Calculations on the (11-20) surface of In2PSb (P3m1) (8.7 Å film) with DFT (PBE) yield an E_vac − E_VBM of 4.9 eV.

With DFT (r2SCAN), we obtain for a nanosheet of monoclinic Bi3SbTe6 (Cm, no. 8) (3 monolayers) (remark: doubtful) an E_vac − E_VBM of 5.0 eV.

In experiments on the (110) surface of InSb (F-43m), the ionisation energy is 4.84 eV (single crystal, (110) face, 1x1 surface). With r2SCAN+rVV10, we obtain for the (110) surface of zinc-blende InSb (F-43m) (7.0 Å film) an E_vac − E_VBM of 4.8 eV.

With DFT-LDA, we obtain for a nanosheet of monoclinic MgO6Sn5 (Cm, no. 8) (1L) (remark: doubtful) an E_vac − E_VBM of 5.5 eV.

With DFT (PBEsol), we obtain for a nanosheet of Mo3SSe2Te3 (remark: doubtful) an E_vac − E_VBM of 5.3 eV.

Calculations on a sheet of SnZrO4 with optB88-vdW yield an E_vac − E_VBM of 8.2 eV.

Experiment gives CdF2 (Fm-3m) an ionisation energy of 11.7 eV (photoemission threshold, Ar-sputtered and annealed surface, UPS). With revPBE+D3(BJ), we obtain for the fluorite cadmium fluoride (1 1 1) surface (9.5 Å thick) an E_vac − E_VBM of 8.1 eV.

Calculations on a slab model of the (11-20) surface of thallium bismuth telluride (around 11 angstroms thick, outermost bismuth swapped out for antimony) with r2SCAN+rVV10 yield an E_vac − E_VBM of 4.5 eV.

With DFT (PBE), we obtain for the rhombohedral cesium hexafluorobismuthate (11-20) surface (R-3, no. 148) (4.1 Å thick) an E_vac − E_VBM of 9.4 eV.

Calculations on the (11-20) surface of NaAuTe (P63/mmc) (9.4 Å film) with DFT (PBE) yield an E_vac − E_VBM of 5.1 eV.

With DFT (PBE), we obtain for the monoclinic silicon (0 0 1) surface (C2/m, no. 12) (14.1 Å film with H-terminated surfaces) an E_vac − E_VBM of 4.7 eV.

With PBEsol+D3, we obtain for the (11-20) surface of Cd2PI (P3m1) (8.7 Å film) an E_vac − E_VBM of 5.3 eV.

With DFT (PBE), we obtain for the orthorhombic AlInN6Sc4 (0 1 0) surface (Cmmm, no. 65) (13.4 Å thick) an E_vac − E_VBM of 3.8 eV.

Calculations on the (0001) surface of α-quartz GeO2 (P3221) (7.7 Å film) with DFT-LDA yield an E_vac − E_VBM of 8.4 eV.

With PBEsol+D3(BJ), we obtain for the wurtzite silicon carbide (10-10) surface (8.0 Å film with H-terminated surfaces) an E_vac − E_VBM of 5.0 eV.

With DFT (PBEsol), we obtain for the rhombohedral ordered Ga0.5Al0.5N (11-20) surface (R3m, no. 160) (7.8 Å thick) an E_vac − E_VBM of 5.7 eV.